| Compound | Symmetry | Case | Method | Remark | Result | measured |
|---|---|---|---|---|---|---|
| Cd2O8SSe | #6 | - | SevenNet-0 (machine-learned potential) | without LO-TO splitting | highest zone-center phonon 1082 cm-1 | - |
| Na3Mn2F7 | I4/mmm | - | PBE+U | - | lattice constant a 4.202 Å; lattice constant c 20.22 Å | - |
| GeIrNiSi | #6 | -0.75% biaxial strain in the (001) plane | GGA-PBEsol | - | lattice constant a 5.346 Å; lattice constant b 3.398 Å; lattice constant c 5.987 Å; density 10.74 g/cm³; mean distance to the nearest neighbour 2.348 Å; shortest distance from Ge to its first shell of neighbours 2.358 Å | - |
| CaAl2HfO6 | R32 | at 5 GPa | HSE06@PBE | - | calculated band gap 5.91 eV | - |
| AsSeSn | - | sheet | r²SCAN | - | mean distance to the nearest neighbour 2.514 Å; height between the outermost atoms 3.636 Å; lattice constant a 5.392 Å; lattice constant b 10.95 Å; mean distance from the Sn site to its 4 nearest neighbours 2.603 Å | - |
| C3HfTaW | #156 | - | MS2 | - | calculated band gap 0.00 eV | - |
| ordered Hg0.5Mg0.5S | #156 | +1% uniaxial strain along [0001] | GW (G₀W₀@PBE) | - | calculated band gap 1.39 eV | - |
| PtSe10Sn4 | #164 | +2% uniaxial strain along [11-20] | r²SCAN+rVV10 | - | lattice constant a 3.813 Å; lattice constant c 29.96 Å; density 6.347 g/cm³; mean distance to the nearest neighbour 2.667 Å; shortest distance from Pt to its first shell of neighbours 2.529 Å; longest distance from Pt to its first shell of neighbours 2.547 Å | - |
| ZrCoP | P-62m | - | SevenNet-l3i5 (machine-learned potential) | - | volume 14.3 Å³/atom | - |
| Nb2C | Fd-3m | - | LDA | doubtful: the average over energy may be far from the value at the Fermi level itself, and can even change the other way | density of states within about 0.4 eV of the Fermi level 0.746 states/eV per atom | - |
| CrO2Pd | #12 | -1.5% uniaxial strain along [010] | LDA | - | lattice constant a 4.755 Å; lattice constant b 2.845 Å; lattice constant c 6.250 Å; density 7.704 g/cm³; mean distance to the nearest neighbour 1.939 Å; shortest distance from Cr to its first shell of neighbours 1.925 Å | - |
| Nb2O5 | #11 | +2.4% uniaxial strain along [100], other dimensions held | HSE06@PBE | - | calculated band gap 4.60 eV | unstrained Nb2O5 (amorphous): band gap 3.4 eV |